Calculations on orthorhombic barium titanate with rSCAN yield an E − E(P4mm) of -0.46 meV/atom.